Simulation summary

| Formula | Case | Functional | Result |
|---|---|---|---|
| antipolar orthorhombic (Pbca) ZrO2 with Al on 12.5% of the cation sites and compensating vacancies on 3.12% of the O sites, with the dopants clustered on neighbouring sites | Zr28Al4O62 supercell, cell shape and volume relaxed to zero stress | r2SCAN+rVV10 | volume per cation site 32.64 Å3 |
| Si-doped wurtzite Zn0.67Mg0.33O with Si on 2.08% of cation sites and charge-compensating vacancies on 2.08% of cation sites | stress-free, single Zn30Mg16SiO48 special quasirandom structure, lowest-barrier path found without constraints for polarization reversal in 48 formula units | r2SCAN+rVV10 | volume per cation at the transition state 22.51 Å3; c/a ratio at the transition state 1.341; calculated Eg (at the transition state) 1.66 eV |
| antipolar o-HfO2 (Pbca) with Ce substituted at 12.5% of the cation sites | in-plane cell vectors of the polar phase's (001) plane scaled by -2% biaxial strain, own orientation of lowest energy, one special quasi-random Hf28Ce4O64 cell | r2SCAN+rVV10 | volume per cation site 33.86 Å3; in-plane film stress, averaged over the two in-plane directions (tensile > 0) -0.4 GPa |
| wurtzite-structure GaN containing 8.33 at.% magnesium and 8.33 at.% tin relative to total cations | stress-free, single Ga40Mg4Sn4N48 special quasirandom structure, lowest-barrier path found without constraints for polarization reversal in 48 formula units | r2SCAN+rVV10 | volume per cation at the transition state 23.97 Å3; c/a ratio at the transition state 1.638; calculated Eg (at the transition state) 1.63 eV |